When Sc₄RhPd₃ (P4/mmm) is calculated with r2SCAN meta-GGA, the reflectance dip wavelength is 430 nm and the minimum reflectance of the dip is 22 %.